Computed values

Compound & Space group & Case & Theory & Remark & Result \\
\hline
Bi$_3$SbTe$_6$ & #166 & arsenic interstitial, an ordered alloy & r²SCAN+rVV10 with HSE06 band edges & a lower state may be missing; spin-orbit coupling matters here, and is left out; this method missed its lab check & (3+/1+) charge transition level above the VBM 0.40 eV; (3+/1+) charge transition level below the CBM 0.30 eV; (1+/1-) charge transition level above the VBM 0.44 eV; (1+/1-) charge transition level below the CBM 0.26 eV \\
baddeleyite (zirconia) & - & fluorine interstitial adjacent to lanthanum at the zirconium position, in its lowest form at each charge & DD-r²SCAN & not checked against measurements & lowest principal value of the elastic dipole tensor for q = -2, E$_F$ = E$_{VBM}$ (positive = expansive) 17.2 eV; intermediate principal value of the force dipole tensor (elastic dipole, positive for dilation of the crystal) in the -2 charge state, E$_F$ at the valence band top 20.3 eV; largest principal elastic dipole component, q = -2, Fermi level referenced to and set at the VBM (positive sign for lattice dilation) 28.2 eV \\
cubic Y2O3 & Ia-3 & F on O's site next to N on O's site, charge -1, spin 1/2, about C1 symmetry, nucleus: Y with 6 O at 2.24 to 2.38 Å, 3.82 Å from the atom with the most spin & HSE06 & hardly checked against measurements for such a metal; this charge is never the stable one; the orbital term is left out, and may be large; the isotropic part lacks core polarization & ⁸⁹Y principal hyperfine coupling constant (smallest in magnitude) -21.3 MHz; ⁸⁹Y hyperfine A-tensor eigenvalue of second-largest magnitude -22.4 MHz; largest-magnitude principal value of the ⁸⁹Y hyperfine tensor -30.4 MHz \\
amorphous SiO2 of ordinary density, built by bond switching & - & reaction Si-O + HCl → Si-Cl + H-O of one molecule with one Si-O bond, at one 1.62 Å bond picked as typical, with the attacked Si bonded to 4 O, and the leaving O to 2 Si at an angle of 156° to the bond & transition-state theory on r²SCAN+rVV10 & not checked against measurements; the glass is a bond-switching model; the attacked bond doesn't fully break; no tunnelling or back reaction & decadic logarithm of the kinetic prefactor in s⁻¹ with the zero-point vibrational term at 900 °C 11.4 \\